At the r²SCAN+rVV10 level, a shorted capacitor of wurtzite Al0.67Sc0.33N (0001) between Pt(111) electrodes (8 cation planes thick, ordered alloy with zigzag chains of the rarer cation, fcc Pt strained to fit the film, abrupt single-domain model, with 1/3 N removed and 1/3 O added for each outermost cation at its top interface, polarized away from the top interface, planes counted from the interface that the polarization points away from) (remark: not checked against measurements) shows a DOS at the Fermi level in cation layer 7 of 0.011 per eV per cation and a DOS at the Fermi level in cation layer 8 of 0.019 per eV per cation. According to r²SCAN+rVV10, a zero-bias junction of FE Hf₀.₅Zr₀.₅O₂(001) (Pca2_1) with Ti-terminated TiN(111) on both sides (8 cation planes thick, ordered alloy, rock-salt TiN strained to fit the film, abrupt single-domain model, polarization counted from cubic fluorite, planes counted from the interface that the polarization points away from) (remark: not checked against measurements; the film became distorted at an interface) has a DOS at the Fermi level in cation layer 7 of 0.061 per eV per cation and a DOS at the Fermi level in cation layer 8 of 0.32 per eV per cation. According to r²SCAN+rVV10, a shorted capacitor of polar (Pca21) Hf0.5Zr0.5O2 (001) between W(110) electrodes (8 cation planes thick, ordered alloy, bcc W strained to fit the film, abrupt single-domain model, polarization counted from cubic fluorite, with 1/2 O added for each outermost cation at its top interface, polarized away from the top interface, planes counted from the interface that the polarization points away from) (remark: not checked against measurements) has a DOS at the Fermi level in cation layer 7 of 0.0079 per eV per cation and a DOS at the Fermi level in cation layer 8 of 0.21 per eV per cation.